First-principles data

We ran r2SCAN on YSrON (Pbcm) and found that its EFG tensor eigenvalue V_zz for Sr is 3.67 ×10²¹ V/m², its η of the EFG at Sr is 0.82, its magnitude of C_Q(Sr) is 27.1 MHz, its highest ν_NQR(Sr) is 4.26 MHz, its EFG tensor eigenvalue V_zz for Y is 3.11 ×10²¹ V/m² and its η of the EFG at Y is 0.88. When Np₂LaNa₃Te₆ (C2/m) is calculated with r2SCAN+rVV10, the magnetic moment per atom is 0.67 μB/atom. We ran r2SCAN+rVV10 on Cs2RbInP2 (Ibam) and found that its EFG tensor eigenvalue V_zz for P is -6.65 ×10²¹ V/m² and its η of the EFG at P is 0.11. When SnAlCr₆ (R-3) is calculated with r2SCAN, the product of resistivity and electron mean free path along the least favourable axis is 35.7 ×10⁻¹⁶ Ω m². When HgTlBr₂F (P2₁/m) is calculated with r2SCAN+rVV10, the conduction-band effective mass along b is 0.51 m0, the m_e* (11° from [100]) is 1.2 m0 and the electron effective mass in a direction tilted 11 degrees from the perpendicular to the ab plane is 1.5 m0. We ran r2SCAN+rVV10 on SnAlSe₂ (I4/mcm) (remark: metallic, and in good metals electrons carry most of the heat) and found that its ratio of bulk to shear moduli (K/G) is 2.72, its longitudinal elastic wave velocity (v_l) is 3.51 km/s, its speed of sound (transverse waves) is 1.74 km/s, its mean sound velocity v_m is 1.95 km/s, its T_Debye is 196 K and its minimum phonon thermal conductivity is 0.44 W m⁻¹ K⁻¹. When C₁₂H₁₃NO₄S (P-1) is calculated with r2SCAN+rVV10, the E_form is -0.26 eV per atom. We ran r2SCAN+rVV10 on PdInBi (Cmcm) and found that its Re ε_r at 633 nm wavelength is -10 and its ε_2 at 633 nm is 24. When CaCu4P2 (R-3m) is calculated with r2SCAN, the elastic tensor component C11 is 197 GPa, the elastic tensor component C12 is 87.2 GPa, the elastic tensor component C13 is 52.9 GPa, the elastic tensor component C33 is 151 GPa, the elastic tensor component C44 is 32.2 GPa and the elastic tensor component C14 is 29.2 GPa. We ran r2SCAN+rVV10 on YbCaSbI (R3m) and found that its perceptual lightness L* is 60, its CIELAB red-green coordinate a* is -2, its b* is 0.00 and its C*_ab is 2. We ran r2SCAN+rVV10 on Y₃Rb₄SbS₈ (R-3m) and found that its calculated electronic band gap E_g with SOC included is 2.16 eV. When Ba₇Br₂Cl₁₂ (P-6) is calculated with r2SCAN+rVV10, the K_0 is 35 GPa.